{"formula": "orthorhombic AcCmZr2O7", "sg": "Imma", "xc": "r2SCAN", "magnitude of the Cm spin magnetic moment with spin-orbit coupling [Bohr magnetons]": 6.16}
{"formula": "cubic UNpNiOs intermetallic", "sg": "F-43m", "xc": "r2SCAN", "magnitude of the spin contribution to the uranium magnetic moment in the presence of SOC [Bohr magnetons]": 0.37, "magnitude of the spin contribution to the neptunium magnetic moment in the presence of SOC [Bohr magnetons]": 2.27}
{"formula": "Rb2NpI2Cl4", "sg": "C2/m", "xc": "r²SCAN+rVV10", "magnitude of the spin contribution to the neptunium magnetic moment in the presence of SOC [Bohr magnetons]": 2.75}
{"formula": "MnTiTeO6", "sg": "P-31c", "xc": "r²SCAN+U", "magnitude of the spin contribution to the manganese magnetic moment in the presence of SOC [Bohr magnetons]": 4.35}